β-Si3N4 [P6_3/m], pair made of silicon-site boron and a vacancy on the nitrogen sublattice, charge +1, spin 1/2, on the N site with 3 Si at a mean 1.73 Å, about Cs symmetry, nucleus: N with 3 Si at 1.70 to 1.75 Å, 1.7 Å from the atom with the most spin, mean of 2 alike / HSE (remark: this charge is never the stable one) / isotropic hyperfine parameter A_iso of ¹⁴N: 7.41 MHz / nitrogen-14 anisotropic hyperfine parameter (A∥ − a)/2: 1.99 MHz / ¹⁴N quadrupole coupling constant e²qQ/h: -2.28 MHz / EFG asymmetry parameter η: 0.23 / N↑ − N↓ in the atom's Voronoi cell: 0.037 electrons / N_s↑ − N_s↓ in the atom's PAW sphere: 0.003 electrons
amorphous In-Ga-Zn oxide (In:Ga:Zn = 4:2:3), Ga atom (bonded to 5 O; 3.15 Å from the defect) at interstitial H (charge -1; as a hydroxyl; nearest metals Ga at 2.3 Å, Zn at 2.5 Å, Zn at 2.5 Å, Zn at 2.5 Å and Ga at 2.6 Å) / r²SCAN (remark: such values missed their lab check; a learned potential made the glass; it may ionize in a larger cell; metals trap two of the electrons, and in HSE06 such forms are almost never as stable as charge +1) / gallium-71 quadrupolar coupling C_Q: 26.5 MHz / EFG asymmetry parameter η: 0.26
adsorbed HfBr4 on amorphous SiO2 at an OH coverage of 4.1 groups per nm², not dissociated, surface concentration 0.69E14 cm-2 / r2SCAN+rVV10 (remark: distant slab atoms move, so it may depend on the cell's size; one small patch, and a learned potential made the glass; the surface is metastable, as it has a lower form) / distortion energy of the surface on adsorption: 0.62 eV / distortion energy of the adsorbate, E_dist,ads: 1.12 eV / ΔE_int of the deformed adsorbate and slab: -3.01 eV / E_ads,nl (nonlocal dispersion part of the adsorption energy): -0.51 eV / zero-point energy change upon adsorption (ΔZPE): 0.02 eV / highest harmonic ν̃ of the adsorbate: 254 cm⁻¹
the gas-phase reaction As(nPr)Cl2 → AsCl2 + nPr / ωB97M(2)//PBE0-D3(BJ) / bond dissociation enthalpy, ΔH_298: 265.1 kJ mol⁻¹
lone strontium adatom on suspended monolayer 1H-MoS2 with a molybdenum monovacancy, as adsorbed / r2SCAN+rVV10 / Bader charge of Sr: 1.56 e / Hirshfeld magnetic moment of Sr: 0.00 Bohr magnetons / total spin magnetic moment: 0 Bohr magnetons / minimum Sr–S distance: 2.71 Å
Si–Si bond cleavage in the silicon cluster model SiH(SiH3)2-SiH3 by two HF molecules in aqueous solution, reactants plus 3 explicit H2O, preformed etchant complex conc. 1 M, associative mechanism / ωB97M-V/SMD//B3LYP-D4 (remark: this method missed its lab check; the change with temperature is unreliable) / effective activation Gibbs energy at 80 °C (maximum rise above the lowest preceding minimum, reactants included): 142.3 kJ mol⁻¹ / decadic logarithm of the Eyring–Polanyi rate per bond in s⁻¹ at 80 °C with the pre-formed etchant complex at 1 mol dm⁻³: -8.2
bulk MnCl2 [R-3m], etch reaction MnCl2(s) + 2 CO(g) → MnCl2(CO)2(g) / r2SCAN+rVV10 (remark: another spin state is close in energy) / overall reaction energy per removed atom: 1.39 eV
gas-phase reaction CH3CHCHN(CH3)CH3 → CH3CHCHNCH3 + CH3 / r2SCAN+rVV10//PBE0-D3(BJ) / ΔH_298K of reaction: 238.8 kJ mol⁻¹
an isolated pair of neutral He and Na atoms, lowest electronic state found, head-on collision, by centre-of-mass energy / scalar-relativistic ωB97M-V (remark: not checked against measurements) / closest-approach distance at 1000 eV: 0.1461 Å / closest-approach distance at 3000 eV: 0.0699 Å
overlayer of atomic nitrogen on the Sc/Si-terminated (010) surface of ScSi (lattice parameters c < a < b), 1.16 nm² of surface per periodic cell / harmonic free energies on optB88-vdW//rev-vdW-DF2 (remark: not checked against measurements; rough, and ignores reactions; a lower bound, as no denser layer was counted) / equilibrium areal density of the adsorbate at 200 °C and a N2 pressure of 10 Pa: 15.5 per nm² / equilibrium areal density of the adsorbate at 300 °C and a N2 pressure of 10 Pa: 15.5 per nm² / equilibrium areal density of the adsorbate at 400 °C and a N2 pressure of 10 Pa: 15.5 per nm²
elementary step N2H4* → 2NH2* on the Ru(0001) surface / optB88-vdW//rev-vdW-DF2 (remark: the same calculation in rev-vdW-DF2 missed its lab check) / E_TS − E_IS, with the adsorbed reactant as initial state: 0.26 eV / TS energy vs. gas-phase reactant: -1.41 eV
Cu [Fm-3m], Ru-F pair (Ru on Cu's site and F on Cu's site), 108-site supercell, 4.05 Å apart, on lattice sites 3.57 Å apart, sharing no host neighbours / r²SCAN (remark: this method missed its lab check on indium's pairs in Cu and Ag) / binding energy (positive for attraction): 0.017 eV